DFT results

A (110) film of ZrTiO4 (about 7 Å thick ({100} on the underlying tetragonal axes), with S for the outermost O) was studied in HSEsol, where its ionization potential equals 7.5 eV.
Within GGA-PBEsol, TiV2NiSi2 in #166 is found to have a N(E) within ~0.4 eV of EF of 1.075 states/eV per atom.
Y2Cu2Ge in #12 was studied in PET-OMAD-S (machine-learned potential), where its cell volume per atom equals 19 Å³/atom.
A neutral Hf vacancy in Ca3YHf2As6 in C2/m (36-atom cell, from the pure elements) was studied in rMS-RPBEl (remark: doubtful: it includes the strain energy of another functional's geometry), where its E_form equals 6.2 eV.